Simulation summary

Calculations on tantalum incorporated on the zirconium sublattice (TaZr) in Zr4Ru7Si6 in Im-3m, No. 229 (substituted fraction x = 1/8) with r2SCAN yield a ΔE_sub of 1.24 eV.
With r2SCAN, we obtain for arsenic incorporated on the nitrogen sublattice (AsN) (site 1 of 2) in Ti2NbMo3N6 in R3, No. 146 (substituted fraction x = 1/24) a ΔE_sub of 4.55 eV.
With PET-OMAD-S (machine-learned potential), we obtain for nitrogen incorporated on the boron sublattice (NB) in Pd2B in Pnnm, No. 58 (substituted fraction x = 1/8) a ΔE_sub of 2.24 eV.
With rSCAN, we obtain for germanium incorporated on the tin sublattice (GeSn) in L12 Ni3Sn in Pm-3m, No. 221 (substituted fraction x = 1/8) (remark: doubtful: it includes the strain energy of another functional's geometry) a ΔE_sub of -0.28 eV.
Calculations on platinum incorporated on the iridium sublattice (PtIr) in rutile-type IrO2 (substituted fraction x = 1/8) with PBEsol yield a ΔE_sub of 1.09 eV.
With r2SCAN+rVV10, we obtain for titanium incorporated on the manganese sublattice (TiMn) in MnNiF6 in R-3, No. 148 (substituted fraction x = 1/4) a ΔE_sub of -4.85 eV.
With r2SCAN, we obtain for aluminum incorporated on the tin sublattice (AlSn) (5-fold site) in Ba2Pd4AuSn3 in C222, No. 21 (substituted fraction x = 1/9) a ΔE_sub of -0.03 eV.
Calculations on silver incorporated on the molybdenum sublattice (AgMo) in wolframite-type MgMoO4 (substituted fraction x = 1/4) with r2SCAN yield a ΔE_sub of 12.24 eV.
With HSE06, we obtain for mercury incorporated on the indium sublattice (HgIn) in Mg2La3In in C2/m, No. 12 (substituted fraction x = 1/4) a ΔE_sub of 0.19 eV.
With HSE06, we obtain for gallium incorporated on the indium sublattice (GaIn) in Sr6In2NF in Fm-3m, No. 225 (substituted fraction x = 1/8) (remark: doubtful: it includes the strain energy of another functional's geometry) a ΔE_sub of 0.50 eV.
With PBEsol, we obtain for bismuth incorporated on the silicon sublattice (BiSi) in Hg4SiSe6 in Cc, No. 9 (substituted fraction x = 1/4) (remark: doubtful) a ΔE_sub of 1.94 eV.
Calculations on phosphorus incorporated on the silicon sublattice (PSi) in hexagonal WSi2 (substituted fraction x = 1/18) with MACE-MPA-0 (machine-learned potential) yield a ΔE_sub of 0.40 eV.